{"compound": "amorphous indium-zinc oxide (1:3 In:Zn)", "system": "Zn atom (bonded to 4 O; 2.48 Å from the defect) at an O vacancy (charge +2; the missing O was bonded to 1 In and 3 Zn; nearest metals Zn at 2.3 Å, Zn at 2.3 Å, Zn at 2.5 Å, In at 2.5 Å and Zn at 3.1 Å)", "method": "r2SCAN meta-GGA", "remark": "not checked against measurements; a learned potential made the glass; includes a lasting rearrangement of the glass; without the cell's charged background, about 0.2 eV higher per unit of positive charge; with the core hole its sign may differ", "initial-state Zn 1s binding energy relative to the average for zinc in the defect-free film [eV]": 0.34, "ΔEB(Zn 1s, initial state) with respect to the same site in the defect-free cell [eV]": 0.36}
{"compound": "amorphous 2:1:1 indium-gallium-zinc oxide", "system": "Zn atom (bonded to 5 O; 2.20 Å from the defect) at an O vacancy (charge 0; the missing O was bonded to 2 In, 1 Ga and 1 Zn; nearest metals Ga at 2.2 Å, Zn at 2.2 Å, In at 2.3 Å, In at 2.6 Å and In at 3.0 Å)", "method": "r2SCAN meta-GGA", "remark": "not checked against measurements; a learned potential made the glass; includes a lasting rearrangement of the glass; with the core hole its sign may differ", "initial-state Zn 1s binding energy relative to the average for zinc in the defect-free film [eV]": 0.27, "ΔEB(Zn 1s, initial state) with respect to the same site in the defect-free cell [eV]": 0.55}
{"compound": "amorphous gallium-zinc oxide (1:5 Ga:Zn)", "system": "Zn atom (bonded to 4 O; 3.34 Å from the defect) at interstitial H (charge +1; as a hydroxyl; nearest metals Zn at 2.5 Å, Zn at 2.6 Å, Zn at 2.6 Å, Zn at 2.7 Å and Zn at 2.7 Å)", "method": "r2SCAN meta-GGA", "remark": "not checked against measurements; a learned potential made the glass; includes a lasting rearrangement of the glass; without the cell's charged background, about 0.2 eV higher per unit of positive charge; with the core hole its sign may differ", "initial-state Zn 1s binding energy relative to the average for zinc in the defect-free film [eV]": -0.42, "ΔEB(Zn 1s, initial state) with respect to the same site in the defect-free cell [eV]": -0.05}
{"compound": "amorphous 1:1:4 indium-gallium-zinc oxide", "system": "Zn atom (neighbours O at 1.84, 1.91 and 1.92 Å; nearest metal Zn at 2.98 Å; 2.73 Å from the defect) at interstitial H (charge +1; as a hydroxyl; nearest metals Zn at 2.4 Å, In at 2.5 Å, Zn at 2.5 Å, In at 2.6 Å and Zn at 2.7 Å)", "method": "r2SCAN meta-GGA", "remark": "not checked against measurements; a learned potential made the glass; includes a lasting rearrangement of the glass; without the cell's charged background, about 0.2 eV higher per unit of positive charge; with the core hole its sign may differ", "initial-state Zn 1s binding energy relative to the average for zinc in the defect-free film [eV]": 0.52, "ΔEB(Zn 1s, initial state) with respect to the same site in the defect-free cell [eV]": 0.34}
{"compound": "amorphous indium-zinc oxide (2:1 In:Zn)", "system": "Zn atom (bonded to 4 O; 3.89 Å from the defect) at interstitial H (charge -1; as H on metal; nearest metals In at 1.9 Å, In at 1.9 Å, In at 2.5 Å, In at 3.1 Å and In at 3.4 Å)", "method": "r2SCAN meta-GGA", "remark": "not checked against measurements; a learned potential made the glass; the structure isn't a minimum in HSE06; usually not the lowest form at this charge; includes a lasting rearrangement of the glass; without the cell's charged background, about 0.2 eV higher per unit of positive charge; with the core hole its sign may differ", "initial-state Zn 1s binding energy relative to the average for zinc in the defect-free film [eV]": 0.23, "ΔEB(Zn 1s, initial state) with respect to the same site in the defect-free cell [eV]": 0.06}
{"compound": "amorphous indium-zinc oxide (1:5 In:Zn)", "system": "Zn atom (bonded to 4 O; 3.97 Å from the defect) at an O vacancy (charge 0; the missing O was bonded to 1 In and 3 Zn; nearest metals Zn at 1.3 Å, Zn at 1.5 Å, Zn at 2.1 Å, In at 2.6 Å and In at 3.4 Å)", "method": "r2SCAN meta-GGA", "remark": "not checked against measurements; a learned potential made the glass; includes a lasting rearrangement of the glass; with the core hole its sign may differ", "initial-state Zn 1s binding energy relative to the average for zinc in the defect-free film [eV]": -0.10, "ΔEB(Zn 1s, initial state) with respect to the same site in the defect-free cell [eV]": 0.05}
{"compound": "amorphous gallium-zinc oxide (1:2 Ga:Zn)", "system": "Zn atom (neighbours O at 1.82, 1.84 and 1.97 Å; nearest metal Zn at 2.75 Å; 2.13 Å from the defect) at an O vacancy (charge +2; the missing O was bonded to 2 Ga and 2 Zn; nearest metals Zn at 2.1 Å, Ga at 2.5 Å, Ga at 2.6 Å, Ga at 2.6 Å and Zn at 2.7 Å)", "method": "r2SCAN meta-GGA", "remark": "not checked against measurements; a learned potential made the glass; without the cell's charged background, about 0.2 eV higher per unit of positive charge; with the core hole its sign may differ", "initial-state Zn 1s binding energy relative to the average for zinc in the defect-free film [eV]": 0.39, "ΔEB(Zn 1s, initial state) with respect to the same site in the defect-free cell [eV]": 0.43}
{"compound": "amorphous 1:3:6 indium-gallium-zinc oxide", "system": "Zn atom (bonded to 4 O; 3.54 Å from the defect) at an O vacancy holding one H (charge -1; as H on metal; the missing O was bonded to 1 In, 1 Ga and 2 Zn; nearest metals Zn at 1.9 Å, Zn at 2.0 Å, Ga at 2.0 Å, In at 2.2 Å and Zn at 2.8 Å)", "method": "r2SCAN meta-GGA", "remark": "not checked against measurements; a learned potential made the glass; it may ionize in a larger cell; metals trap two of the electrons, and in HSE06 such forms are almost never as stable as charge +1; without the cell's charged background, about 0.2 eV higher per unit of positive charge; with the core hole its sign may differ", "initial-state Zn 1s binding energy relative to the average for zinc in the defect-free film [eV]": -0.33, "ΔEB(Zn 1s, initial state) with respect to the same site in the defect-free cell [eV]": -0.07}
{"compound": "amorphous In-Ga-Zn oxide (In:Ga:Zn = 1:3:2)", "system": "Zn atom (bonded to 4 O; 2.62 Å from the defect) at interstitial H (charge +1; as a hydroxyl; nearest metals Ga at 2.4 Å, Ga at 2.5 Å, Ga at 2.5 Å, Zn at 2.6 Å and In at 3.1 Å)", "method": "r2SCAN meta-GGA", "remark": "not checked against measurements; a learned potential made the glass; without the cell's charged background, about 0.2 eV higher per unit of positive charge; with the core hole its sign may differ", "initial-state Zn 1s binding energy relative to the average for zinc in the defect-free film [eV]": 0.18, "ΔEB(Zn 1s, initial state) with respect to the same site in the defect-free cell [eV]": 0.29}
{"compound": "amorphous gallium-zinc oxide (2:1 Ga:Zn)", "system": "Zn atom (bonded to 4 O; 3.13 Å from the defect) at interstitial H (charge -1; as H on metal; nearest metals Zn at 1.6 Å, Zn at 1.7 Å, Zn at 2.8 Å, Ga at 3.0 Å and Zn at 3.1 Å)", "method": "r2SCAN meta-GGA", "remark": "not checked against measurements; a learned potential made the glass; usually not the lowest form at this charge; without the cell's charged background, about 0.2 eV higher per unit of positive charge; with the core hole its sign may differ", "initial-state Zn 1s binding energy relative to the average for zinc in the defect-free film [eV]": 0.08, "ΔEB(Zn 1s, initial state) with respect to the same site in the defect-free cell [eV]": 0.05}
{"compound": "amorphous Ga-Zn oxide (Ga:Zn = 1:1)", "system": "Zn atom (bonded to 4 O and 1 H; to 5 O without the defect; 1.78 Å from the defect) at an O vacancy holding one H (charge +1; as H on metal; the missing O was bonded to 1 Ga and 3 Zn; nearest metals Zn at 1.7 Å, Zn at 2.0 Å, Ga at 2.1 Å, Zn at 2.9 Å and Ga at 3.4 Å)", "method": "r2SCAN meta-GGA", "remark": "not checked against measurements; a learned potential made the glass; without the cell's charged background, about 0.2 eV higher per unit of positive charge; with the core hole its sign may differ", "initial-state Zn 1s binding energy relative to the average for zinc in the defect-free film [eV]": 0.38, "ΔEB(Zn 1s, initial state) with respect to the same site in the defect-free cell [eV]": 0.67}
{"compound": "amorphous 1:1:2 indium-gallium-zinc oxide", "system": "Zn atom (bonded to 4 O; 3.09 Å from the defect) at an O vacancy holding one H (charge +1; as H on metal; the missing O was bonded to 2 Ga and 1 Zn; nearest metals Ga at 1.8 Å, Zn at 2.2 Å, Ga at 2.9 Å, Zn at 3.1 Å and Zn at 3.2 Å)", "method": "r2SCAN meta-GGA", "remark": "not checked against measurements; a learned potential made the glass; includes a lasting rearrangement of the glass; without the cell's charged background, about 0.2 eV higher per unit of positive charge; with the core hole its sign may differ", "initial-state Zn 1s binding energy relative to the average for zinc in the defect-free film [eV]": -0.01, "ΔEB(Zn 1s, initial state) with respect to the same site in the defect-free cell [eV]": 0.11}
{"compound": "amorphous indium-zinc oxide (1:1 In:Zn)", "system": "Zn atom (bonded to 5 O; 3.46 Å from the defect) at an O vacancy with one H 4.1 Å away (charge -1; as H on metal; the missing O was bonded to 2 In and 2 Zn; the metals nearest to the vacant site are Zn at 1.6 Å, In at 1.8 Å, In at 2.5 Å, In at 3.1 Å and Zn at 3.3 Å)", "method": "r2SCAN meta-GGA", "remark": "not checked against measurements; a learned potential made the glass; metals trap two of the electrons, and in HSE06 such forms are almost never as stable as charge +1; without the cell's charged background, about 0.2 eV higher per unit of positive charge; with the core hole its sign may differ", "initial-state Zn 1s binding energy relative to the average for zinc in the defect-free film [eV]": -0.38, "ΔEB(Zn 1s, initial state) with respect to the same site in the defect-free cell [eV]": 0.04}
{"compound": "amorphous In-Zn oxide (In:Zn = 1:2)", "system": "Zn atom (bonded to 6 O; to 4 O without the defect; 2.53 Å from the defect) at interstitial H (charge +1; as a hydroxyl; nearest metals Zn at 2.3 Å, Zn at 2.4 Å, In at 2.5 Å, Zn at 2.5 Å and Zn at 2.6 Å)", "method": "r2SCAN meta-GGA", "remark": "not checked against measurements; a learned potential made the glass; without the cell's charged background, about 0.2 eV higher per unit of positive charge; with the core hole its sign may differ", "initial-state Zn 1s binding energy relative to the average for zinc in the defect-free film [eV]": -0.20, "ΔEB(Zn 1s, initial state) with respect to the same site in the defect-free cell [eV]": -0.10}
{"compound": "amorphous In-Ga-Zn oxide (In:Ga:Zn = 3:1:2)", "system": "Zn atom (bonded to 4 O; 3.95 Å from the defect) at interstitial H (charge -1; as H on metal; nearest metals In at 1.9 Å, In at 2.0 Å, Zn at 2.3 Å, Zn at 2.8 Å and In at 3.2 Å)", "method": "r2SCAN meta-GGA", "remark": "not checked against measurements; a learned potential made the glass; usually not the lowest form at this charge; without the cell's charged background, about 0.2 eV higher per unit of positive charge; with the core hole its sign may differ", "initial-state Zn 1s binding energy relative to the average for zinc in the defect-free film [eV]": -0.28, "ΔEB(Zn 1s, initial state) with respect to the same site in the defect-free cell [eV]": -0.01}
{"compound": "amorphous 3:1:1 indium-gallium-zinc oxide", "system": "Zn atom (bonded to 4 O; 3.17 Å from the defect) at an O vacancy (charge 0; the missing O was bonded to 2 In and 2 Zn; nearest metals In at 1.6 Å, In at 1.8 Å, Zn at 2.3 Å, Zn at 2.5 Å and Zn at 3.2 Å)", "method": "r2SCAN meta-GGA", "remark": "not checked against measurements; a learned potential made the glass; includes a lasting rearrangement of the glass; with the core hole its sign may differ", "initial-state Zn 1s binding energy relative to the average for zinc in the defect-free film [eV]": 0.67, "ΔEB(Zn 1s, initial state) with respect to the same site in the defect-free cell [eV]": 0.14}
{"compound": "amorphous InGaZnO₄ cooled from the melt at 270 K/ps", "system": "Zn atom (bonded to 5 O; to 3 O without the defect; 2.26 Å from the defect) at an O vacancy with one H 4.6 Å away (charge +1; as H on metal; the missing O was bonded to 1 In and 3 Zn; the metals nearest to the vacant site are Zn at 1.9 Å, Zn at 2.3 Å, In at 2.6 Å, Zn at 2.9 Å and Ga at 3.2 Å)", "method": "r2SCAN meta-GGA", "remark": "not checked against measurements; a learned potential made the glass; includes a lasting rearrangement of the glass; without the cell's charged background, about 0.2 eV higher per unit of positive charge; with the core hole its sign may differ", "initial-state Zn 1s binding energy relative to the average for zinc in the defect-free film [eV]": -0.28, "ΔEB(Zn 1s, initial state) with respect to the same site in the defect-free cell [eV]": -0.98}
{"compound": "amorphous 3:2:1 indium-gallium-zinc oxide", "system": "Zn atom (neighbours O at 1.93, 1.95, 2.00 and 2.02 Å; nearest metal Ga at 3.14 Å), pristine structure from quench run 7", "method": "r2SCAN meta-GGA", "remark": "not checked against measurements; a learned potential made the glass", "initial-state Zn 1s binding energy relative to the average for zinc in the defect-free film [eV]": 0.29}
{"compound": "amorphous indium-zinc oxide (5:1 In:Zn)", "system": "Zn atom (bonded to 4 O; 2.36 Å from the defect) (the lower in shift of 2 such) at an O vacancy holding two H (charge +2; as one H on metal and a hydroxyl; the missing O was bonded to 3 In; nearest metals In at 2.0 Å, In at 2.1 Å, In at 2.3 Å, Zn at 3.4 Å and In at 3.6 Å)", "method": "r2SCAN meta-GGA", "remark": "not checked against measurements; a learned potential made the glass; without the cell's charged background, about 0.2 eV higher per unit of positive charge; with the core hole its sign may differ", "initial-state Zn 1s binding energy relative to the average for zinc in the defect-free film [eV]": -0.02, "ΔEB(Zn 1s, initial state) with respect to the same site in the defect-free cell [eV]": 0.24}
{"compound": "amorphous In-Ga-Zn oxide (In:Ga:Zn = 2:1:3)", "system": "Zn atom (bonded to 4 O and 1 H; to 4 O without the defect; 1.80 Å from the defect) at two interstitial H from a split H2 (charge 0; as one H on metal and a hydroxyl; the metals nearest to either H are Zn at 1.7 Å, Zn at 1.8 Å, Zn at 2.2 Å, In at 2.6 Å and In at 2.8 Å)", "method": "r2SCAN meta-GGA", "remark": "not checked against measurements; a learned potential made the glass; with the core hole its sign may differ", "initial-state Zn 1s binding energy relative to the average for zinc in the defect-free film [eV]": -0.21, "ΔEB(Zn 1s, initial state) with respect to the same site in the defect-free cell [eV]": -0.04}
{"compound": "amorphous 2:1:2 indium-gallium-zinc oxide", "system": "Zn atom (bonded to 4 O; 2.28 Å from the defect) at interstitial H (charge +1; as a hydroxyl; nearest metals Zn at 2.3 Å, Ga at 2.5 Å, Zn at 2.5 Å, In at 2.7 Å and Ga at 2.9 Å)", "method": "r2SCAN meta-GGA", "remark": "not checked against measurements; a learned potential made the glass; without the cell's charged background, about 0.2 eV higher per unit of positive charge; with the core hole its sign may differ", "initial-state Zn 1s binding energy relative to the average for zinc in the defect-free film [eV]": -0.13, "ΔEB(Zn 1s, initial state) with respect to the same site in the defect-free cell [eV]": 0.02}
{"compound": "amorphous gallium-zinc oxide (5:1 Ga:Zn)", "system": "Zn atom (bonded to 4 O; 3.07 Å from the defect) at interstitial H (charge +1; as a hydroxyl; nearest metals Ga at 2.3 Å, Ga at 2.5 Å, Zn at 2.6 Å, Ga at 2.6 Å and Zn at 3.1 Å)", "method": "r2SCAN meta-GGA", "remark": "not checked against measurements; a learned potential made the glass; without the cell's charged background, about 0.2 eV higher per unit of positive charge; with the core hole its sign may differ", "initial-state Zn 1s binding energy relative to the average for zinc in the defect-free film [eV]": -0.19, "ΔEB(Zn 1s, initial state) with respect to the same site in the defect-free cell [eV]": 0.15}
{"compound": "amorphous In-Ga-Zn oxide (In:Ga:Zn = 2:3:1)", "system": "Zn atom (bonded to 4 O; 3.73 Å from the defect) at interstitial H (charge -1; as a hydroxyl; nearest metals Zn at 2.4 Å, Ga at 2.6 Å, In at 2.7 Å, In at 2.8 Å and Ga at 3.0 Å)", "method": "r2SCAN meta-GGA", "remark": "not checked against measurements; a learned potential made the glass; it may ionize in a larger cell; metals trap two of the electrons, and in HSE06 such forms are almost never as stable as charge +1; without the cell's charged background, about 0.2 eV higher per unit of positive charge; with the core hole its sign may differ", "initial-state Zn 1s binding energy relative to the average for zinc in the defect-free film [eV]": -0.56, "ΔEB(Zn 1s, initial state) with respect to the same site in the defect-free cell [eV]": -0.06}
{"compound": "amorphous 1:4:1 indium-gallium-zinc oxide", "system": "Zn atom (bonded to 4 O; 2.30 Å from the defect) at an O vacancy (charge +2; the missing O was bonded to 1 In, 1 Ga and 1 Zn; nearest metals Ga at 2.0 Å, Zn at 2.3 Å, In at 2.8 Å, Ga at 3.1 Å and Zn at 3.1 Å)", "method": "r2SCAN meta-GGA", "remark": "not checked against measurements; a learned potential made the glass; includes a lasting rearrangement of the glass; without the cell's charged background, about 0.2 eV higher per unit of positive charge; with the core hole its sign may differ", "initial-state Zn 1s binding energy relative to the average for zinc in the defect-free film [eV]": 0.34, "ΔEB(Zn 1s, initial state) with respect to the same site in the defect-free cell [eV]": -0.16}